{"compound": "L21 FeCo2Si", "system": "Pb substituting for Si, 1-in-8 replacement", "method": "r2SCAN", "substitution energy [eV]": 3.6}
{"compound": "Ga4P2AsSb", "space_group": "Pm", "system": "neutral Sb-on-As antisite, 32-atom cell, from the pure elements", "method": "LDA", "energy of formation [eV]": 0.6}
{"compound": "Zr4RuAlC2", "space_group": "P-6m2", "method": "PBEsol", "DOS near EF (about ±0.4 eV) [states/eV per atom]": 0.563}
{"compound": "rhombohedral vanadium aluminum carbide (V2AlC)", "space_group": "R3m, No. 160", "system": "(11-20) facet, 5.8 Å thin film", "method": "r2SCAN", "specific surface energy [J m⁻²]": 2.9}
{"compound": "In2Ga2AsSb3", "space_group": "P3m1", "system": "Te substituting for As, 1 in 4", "method": "PBEsol", "remark": "doubtful", "total spin moment ms of the cell [Bohr magnetons]": 0.326, "maximum atom-resolved spin moment [Bohr magnetons]": 0.044}
{"compound": "rhombohedral lithium hexachloroiridate(IV) (Li2IrCl6)", "space_group": "R-3, No. 148", "method": "MS1", "DOS near EF (about ±0.4 eV) [states/eV per atom]": 0.542, "spin polarization P close to the Fermi level [%]": -44.37, "maximum atom-resolved spin moment [Bohr magnetons]": 0.611}
{"compound": "Ni9Ga2As", "space_group": "P4/mmm", "system": "neutral Ni vacancy (site 4 of 4), 48-atom cell", "method": "r2SCAN", "DOS near EF (about ±0.4 eV) [states/eV per atom]": 0.646, "spin polarization P close to the Fermi level [%]": -30.59, "total spin moment ms of the cell [Bohr magnetons]": 6.83, "maximum atom-resolved spin moment [Bohr magnetons]": 0.403}
{"compound": "monoclinic Pd2TiZrSi4", "space_group": "Pm, No. 6", "method": "r²SCAN+rVV10", "remark": "doubtful: it includes the strain energy of another functional's geometry", "formation energy from the elements [eV/atom]": -0.5}